First-principles data

Task: estimate the r2SCAN meta-GGA result for Y2FeC2 (C2/m, no. 12).
Answer: net magnetization 0.00 Bohr magnetons per atom

Task: estimate the r2SCAN meta-GGA result for CaPt4Ga2 (P42/mnm, no. 136).
Answer: net magnetization 0.00 Bohr magnetons per atom

Task: estimate the r2SCAN meta-GGA result for Hf3Pd2In3 (P-62m, no. 189).
Answer: net magnetization 0.00 Bohr magnetons per atom

Task: estimate the r2SCAN meta-GGA result for Hf2TiN3 (P-3m1, no. 164).
Answer: net magnetization 0.00 Bohr magnetons per atom

Q: What does r2SCAN meta-GGA give for CuGa3P2Se2 (P-4m2, no. 115)?
A: The net magnetization is 0.00 Bohr magnetons per atom.

Task: estimate the r2SCAN meta-GGA result for LiNpSb2 (P4/nmm).
Answer: net magnetization 0.00 Bohr magnetons per atom

Q: What does r2SCAN meta-GGA give for Hf4C3O (Cmmm)?
A: The net magnetization is 0.00 Bohr magnetons per atom.

Task: estimate the r2SCAN meta-GGA result for Y3HfN4 (Cmmm, no. 65).
Answer: net magnetization 0.00 Bohr magnetons per atom

Task: estimate the r2SCAN meta-GGA result for ScAu2Al (Fm-3m).
Answer: net magnetization 0.00 Bohr magnetons per atom

Q: What does r2SCAN+rVV10 give for ordered In0.25Al0.75P (P-43m, no. 215)?
A: The net magnetization is 0.00 Bohr magnetons per atom.

Q: What does r2SCAN meta-GGA give for ZrCu2Al5 (I4/mmm, no. 139)?
A: The net magnetization is 0.00 Bohr magnetons per atom.

Task: estimate the r2SCAN meta-GGA result for Sr2ScO3 (Immm).
Answer: net magnetization 0.00 Bohr magnetons per atom